DFT results

Compound	Case	Theory	Remark	Result
Si0.5Ge0.5(100)-(2×1), with one Cl on each dimer atom	etch step (*Ge)GeCl3 → *GeCl + GeCl2(g) (GeCl2 leaving; once the site has reacted with 2 HCl), at the Ge that starts bonded to Cl at 2.15, Cl at 2.15, Cl at 2.16 and Ge at 2.49 Å, whose 2.15 Å bond breaks, whose 2.49 Å bond breaks, 1.22 nm² cell	r²SCAN+rVV10	includes the strain of a crowded layer; may include the relief of strain in an etched pit; one random arrangement of the alloy	change in the cell's outward dipole (after the step, with any gaseous product gone, from the surface before the step) 0.05 e Å
otherwise Cl-passivated Si(001)-(2 × 1) surface	reaction B(CH3)3(g) → B(CH3)2* + CH3* (dissociative adsorption) at the two atoms of one dimer (bare Si and bare Si), 2.36 nm² cell	r²SCAN+rVV10	-	change in the cell's outward dipole (at the transition state, from the surface before the step) 0.34 e Å; Hirshfeld charge of the reacting B atom (at the transition state) 0.14 e; Hirshfeld charge of the reacting C atom (at the transition state) -0.17 e; change in the cell's outward dipole (with the products adsorbed, from the surface before the step) 0.35 e Å